Calculated properties

rev-vdW-DF2 gives solid Fe(C5H4Me)2 (molecular crystal, space group P21/c, 4 formula units per primitive cell) (remark: this method missed its lab check on differences between like compounds; probably too high, as the crystal has no thermal expansion or disorder) an entropy change from crystal to vapour at 298 K and a pressure of 1 bar of 197 J/(mol K).
RPBE predicts that Zr [P63/mmc, No. 194] (in tension along [2-1-10], other stresses relaxed) (remark: the same calculation in r2SCAN missed its lab check) has an ideal tensile strength (ITS, first local maximum in true stress) of 3.18 GPa.
DFT-r2SCAN predicts that a complex of Be replacing Ga and interstitial Li in GaAs (charge 0, C3v symmetry, local vibrational mode: the 4th highest of 4) (remark: may depend on the cell's size and k-points) has an isotope shift Δω of the harmonic mode frequency for the ⁶Li defect relative to the ⁷Li defect of 18.9 cm^-1.
rev-vdW-DF2//r2SCAN+rVV10 predicts that the reaction Sn(TMEDA)* + 4 F* → Sn vacancy + SnF4(TMEDA)(g) (TMEDA = tetramethylethylenediamine) at a top Sn atom (originally bonded to 5 O and 1 F) on fluorinated rutile SnO2(110) (9.3 F/nm²) (1.29 nm² cell) (remark: not checked against measurements; a state may be metastable; its electronic state is in doubt; sensitive to the slab's thickness) has a desorption energy of the etching product of 2.59 eV.
HISS + transition-state theory with a kT/h prefactor gives a Ge dangling bond (backed by three Si) near the interface of SiO2 on relaxed Si0.75Ge0.25(001) (0.5 Å into the Si0.75Ge0.25 from interface 2, total charge +1, reaction: Ge-H + H in a bond of the channel → bare Ge + H2) (remark: one path at one site in one model; may include a change elsewhere in the stack; the same calculation in HSE06 missed its lab check) a log10 of the ZPE-corrected reverse rate constant in s⁻¹ at 125 °C of 3.8 and a log10 of the ZPE-corrected reverse rate constant in s⁻¹ at 400 °C of 7.7.
optB88-vdW//rev-vdW-DF2 predicts that the reaction Ni(acac)2* → Ni(CH3C(O)CHC(CH2)O)(acac)* + H* on Al-terminated Ni2Al3(10-11) (acac: acetylacetonate) (remark: the same calculation in rev-vdW-DF2 missed its lab check) has a forward barrier E_a,fwd, referenced to the adsorbed reactant of 0.83 eV and an E_TS − E(gas-phase reactant) of -4.93 eV.
r2SCAN molecular dynamics gives one impact of a neutral 50 eV Ar atom on bare (110) face of W (incident at 75° from the normal, on a line that passes 1.79 Å from W at the top and 1.24 Å from W at the top, slab at 0 K) (remark: one trajectory, not a mean) an exit angle of the scattered Ar from the surface normal of 77 ° and a lab-frame scattering angle of reflected Ar w.r.t. its incident direction of 28 °.
HSE06 ΔSCF on r2SCAN+rVV10 geometries predicts that an F atom (bonded to 3 La of the surface) of reacted XeF2 (split into Xe (with no bond to the surface) and 2 × F (on La)) on hydroxyl-terminated hexagonal La2O3(0001) with a surface OH density of 10.0 nm⁻² (coverage 0.83 per nm²) (remark: its lab check passed, but had no case like this; one of several forms of this termination; the surface is metastable, as it has a lower form; other products may be lower; a little less sure, as it converged slowly) has an E_B(F 1s) (adsorbate-free surface E_vac = 0, calibrated to one experimental line) of 687.34 eV.
r2SCAN on r2SCAN+rVV10 geometries predicts that a surface O atom (bonded to H and 3 Y; 0.2 Å above the adsorbate-free surface's top heavy atom) beside reacted acetylacetone (enol) (split into C5H7O2 (on Y) and H (on O)) on bare (111) surface of cubic bixbyite Y2O3 (coverage 0.52 per nm²) (remark: other products may be lower) has a net Bader charge of the oxygen atom in the ground state of -1.41 e and a QTAIM charge of O in the presence of the core hole, including the hole's charge of -0.88 e.
PBEsol ΔSCF on r2SCAN+rVV10 geometries gives an O atom (bonded to H and C; donating an H bond to O) of intact adsorbed acetic acid on adsorbate-free β-Ga2O3(010) (coverage 0.73 per nm²) (remark: its lab check passed, but had no case like this; the surface is metastable, as it has a lower form; at best metastable, as a reacted form is lower; a bond of the surface opens) an E_B(O 1s) (adsorbate-free surface E_vac = 0, calibrated to one experimental line) of 537.53 eV and an O 1s chemical shift referenced to the substrate's own O 1s line of 1.11 eV.
HSE06 ΔSCF on r2SCAN+rVV10 geometries predicts that an I atom (bonded to Si, and to Hf of the surface) of intact adsorbed SiI4 on surface-hydroxylated m-HfO2(-111) (2.3 OH_t and 2.3 OH_br per nm²) (coverage 0.76 per nm²) (remark: its lab check passed, but had no case like this; partly dissociated, with a bond stretched by over 18%; at best metastable, as a reacted form is lower) has an E_B(I 3d5/2) (adsorbate-free surface E_vac = 0, calibrated to one experimental line) of 624.84 eV.
ωB97X-D3(BJ) predicts that the transition state of the gas-phase oxidative addition Rh(Me-amd)(CO) + CH3CH2I → Rh(Me-amd)(C2H5)I(CO) (singlet path; Me-amd: N,N'-dimethylacetamidinate) has an abs(ν_imag) of 290 cm^-1 and a Hirshfeld fragment charge (first reactant) of -0.06 e.
optB86b-vdW on r2SCAN geometries gives Pt solute in TaN [P-6m2, No. 187] (rich limits set by the pure elements or spontaneous vacancies, ignoring other compounds) (remark: the same calculation in r2SCAN missed its lab check; this route is in doubt) an activation energy for N-vacancy-mediated diffusion at equilibrium under Ta-rich conditions, referenced to the most stable site of 8.16 eV and an activation energy for N-vacancy-mediated diffusion at equilibrium under N-rich conditions, referenced to the most stable site of 16.16 eV.
HSE06 on r2SCAN geometries gives a Zn atom (bonded to 4 O; 3.20 Å from the defect) at an O vacancy (charge +2; the missing O was bonded to 1 Ga and 3 Zn; nearest metals Zn at 2.2 Å, Zn at 2.3 Å, Zn at 2.3 Å, Ga at 2.7 Å and Zn at 3.2 Å) in amorphous phase of In-Ga-Zn-O with 1:1:2 cation stoichiometry (remark: such values missed their lab check; a learned potential made the glass) a zinc-67 quadrupolar coupling C_Q of -27.4 MHz.
DFT-HSE06 gives a complex of As at a substitutional site and Be at a substitutional site in diamond (C) (charge 0, spin 1/2, about C3v symmetry, nucleus: C with 4 C at 1.53 to 1.56 Å, 3.73 Å from the atom with the most spin, mean of 3 alike) an isotropic ¹³C hyperfine coupling constant of 11.6 MHz, a ¹³C anisotropic hyperfine parameter b (A∥ = a + 2b) of 3.74 MHz, a net unpaired spin inside the atomic Voronoi polyhedron of 0.027 electrons, an integrated s spin density inside the atomic PAW sphere of 0.002 electrons and a p-orbital spin population in the atom's PAW sphere of 0.014 electrons.
PBEsol on HSE06 geometries gives a complex of Ca replacing Al and Zn replacing Al in AlN (charge 0, spin 1, about C1 symmetry, nucleus: Al with 4 N at 1.86 to 1.90 Å, 1.9 Å from the atom with the most spin, the lower in isotropic coupling's size of 2 such) a ²⁷Al C_Q of 4.66 MHz and a net unpaired spin inside the atomic Voronoi polyhedron of -0.002 electrons.
rev-vdW-DF2//r2SCAN+rVV10 gives SiH2(NHtBu)2 adsorbed on bare bixbyite In2O3(111) (coverage 0.56 per nm², reacted: split into SiC8H21N2 (on In and O) and H (on O), 1 Si-H and 1 N-H bonds opened and 1 N-H bond formed) (remark: not checked against measurements; electrons probably enter the slab's conduction band, so it's sensitive to the cell and method; other products may be lower) an adsorption energy of the reacted state relative to the gas-phase molecule (negative if exothermic) of -4.14 eV.
DFT-r2SCAN gives Zn diffusion along the bcc Mo Σ3[1-10](112) STGB (remark: this method missed its lab check) an energy of the segregated solute minus that at its most stable site in bulk Mo of -0.20 eV.
r2SCAN+rVV10 gives an O atom (in C2H6ClO3Si; bonded to O and C; accepting an H bond from O) of the adsorbed product of the step O-SiMe2Cl* + O3 → O-SiMeCl(OOOMe)* (earlier: SiMe2Cl2 binds at O-H and loses Cl as HCl) on α-cristobalite SiO2(101) with 4.9 single silanols per nm² (coverage 0.61 per nm²) (remark: the product may have lower forms) a bond length d(O-O) of 1.42 Å, a bond distance R(O–C) of 1.43 Å, a H···acceptor distance of the hydrogen bond accepted from O of 1.76 Å and a Δz above the uppermost heavy atom of the adsorbate-free surface of 1.5 Å.
DD-RSH-CAM gives interstitial Pt in Al7BN8 [Cm, No. 8] (an ordered alloy) a minimum Pt–N interatomic distance in charge state +4 of 2.07 Å, a minimum Pt–N interatomic distance in charge state +2 of 1.82 Å, a minimum Pt–B interatomic distance in charge state +1 of 1.93 Å, a minimum Pt–B interatomic distance in charge state 0 of 1.90 Å, a minimum Pt–B interatomic distance in charge state -2 of 1.92 Å and a minimum Pt–B interatomic distance in charge state -4 of 1.93 Å.
DFT-HSE06 predicts that a near-interface V_Ga for SiO2 on polar-face Al0.25Ga0.75N (3.9 Å into the Al0.25Ga0.75N from interface 2, the N face, (000-1), of Al0.25Ga0.75N against SiO2, at a site bonded to 4 N) (remark: one site in one model; this method missed its lab check) has a trap energy E_T − E_v in Al0.25Ga0.75N band-edge reference, vertical transition 0 → -1 of 2.16 eV, a Franck-Condon relaxation energy in charge state -1 after the vertical transition from 0 of 0.69 eV, a trap energy E_T − E_v in Al0.25Ga0.75N band-edge reference, vertical transition -1 → 0 of 0.87 eV, a Franck-Condon relaxation energy in charge state 0 after the vertical transition from -1 of 0.61 eV and a configuration coordinate displacement ΔQ for the 0/-1 transition of 5.0 amu^½ Å.
ωB97M-V/C-PCM//B3LYP-D4 gives the Si-Cl cleavage reaction between the HF2⁻ anion and halogen-etched silicon in aqueous media (cluster model: Si(SiH3)3-Cl) (1 further explicit water, etchant at 1 mol/L, associative path) (remark: this method missed its lab check; the change with temperature is unreliable; with so few waters the barrier may be far off) a log10 of the per-bond transition state theory rate in s⁻¹ at 80 °C in 1 M etchant of 9.0.
harmonic transition-state theory on rev-vdW-DF2 predicts that CO2(ads) → CO(ads) + O(ads) on RuAl(110) with mixed Al/Ru termination (remark: this method missed its lab check on barriers) has a log₁₀ of the forward rate constant k_f (s⁻¹) at 200 °C of 12.0, a log₁₀ of the forward rate constant k_f (s⁻¹) at 300 °C of 12.2, a log₁₀ of the forward rate constant k_f (s⁻¹) at 400 °C of 12.3, a log10 k_b (s⁻¹ per site, unit coverages) at 300 °C of -2.3 and a log10 of the probability of reaction per surface impingement from the gas at 300 °C of 0.0.
G0W0@ωB97X-D3(BJ)//ωB97X-D3(BJ) predicts that gaseous AlH(nPr) (name: hydrido(propyl)aluminium) (remark: not checked against measurements) has a binding energy of the occupied level numbered 7 from the HOMO, degenerate sets counted once of 13.1 eV, a binding energy of the occupied level numbered 8 from the HOMO, degenerate sets counted once of 13.5 eV, a binding energy of the occupied level numbered 9 from the HOMO, degenerate sets counted once of 14.0 eV, a binding energy of the occupied level numbered 10 from the HOMO, degenerate sets counted once of 15.4 eV, a binding energy of the occupied level numbered 11 from the HOMO, degenerate sets counted once of 16.0 eV and a binding energy of the occupied level numbered 12 from the HOMO, degenerate sets counted once of 19.4 eV.